DFT results

Within r²SCAN, Cs4Hg2Pb9 intermetallic (I4mm) is found to have a ρ of 7.02 g/cc, an E_compound − E_competing phases of 44 meV/atom and an atomisation energy per atom of 2.18 eV atom⁻¹.

Within r²SCAN, Sc2Be3Ga intermetallic (R-3m) is found to have a ρ of 3.71 g/cc, an E_compound − E_competing phases of 140 meV/atom, an atomisation energy per atom of 3.96 eV atom⁻¹ and a total density of states (TDOS) at EF of 0.74 per eV per atom.

Within r²SCAN, K2LaNbO5 (potassium lanthanum niobium oxide) (P4/nmm) is found to have a ρ of 4.18 g/cc, an E_compound − E_competing phases of 18 meV/atom and an atomisation energy per atom of 5.79 eV atom⁻¹.

NaGeO5As (C2/c) was studied in r²SCAN, where its ρ equals 4.70 g/cc, its E_compound − E_competing phases equals -6 meV/atom and its atomisation energy per atom equals 4.46 eV atom⁻¹.

Cu2AuAl intermetallic (P4/nmm) was studied in r²SCAN, where its ρ equals 10.73 g/cc, its E_compound − E_competing phases equals 18 meV/atom, its atomisation energy per atom equals 3.92 eV atom⁻¹ and its total density of states (TDOS) at EF equals 0.25 per eV per atom.

Cs2K2PdPt intermetallic (P-6m2) was studied in r²SCAN, where its ρ equals 5.05 g/cc, its E_compound − E_competing phases equals 118 meV/atom and its atomisation energy per atom equals 2.12 eV atom⁻¹.

U2Mo3Si4 (uranium molybdenum silicide) (P21/c) was studied in r²SCAN, where its ρ equals 9.58 g/cc, its E_compound − E_competing phases equals -59 meV/atom, its atomisation energy per atom equals 5.65 eV atom⁻¹ and its total density of states (TDOS) at EF equals 0.64 per eV per atom.

ReGaGe (P4/nmm) was studied in r²SCAN, where its ρ equals 12.60 g/cc and its atomisation energy per atom equals 4.79 eV atom⁻¹.

Within r2SCAN+rVV10, CuSrSbOSe2 (P21/m) is found to have a ρ of 5.94 g/cc, an E_compound − E_competing phases of -10 meV/atom and an atomisation energy per atom of 4.18 eV atom⁻¹.

Within r2SCAN+rVV10, Rb2Pb2Se3 (rubidium lead selenide) (I213) is found to have a ρ of 5.08 g/cc, an E_compound − E_competing phases of 60 meV/atom and an atomisation energy per atom of 3.17 eV atom⁻¹.

NiTi2S4 (Fd-3m) was studied in PBEsol, where its ρ equals 4.04 g/cc and its total density of states (TDOS) at EF equals 0.28 per eV per atom.

Within PBE, Fe2Hf5O12 (iron hafnium oxide) (P-1) is found to have a ρ of 8.76 g/cc, an E_compound − E_competing phases of 128 meV/atom, an atomisation energy per atom of 7.02 eV atom⁻¹ and a total density of states (TDOS) at EF of 0.54 per eV per atom.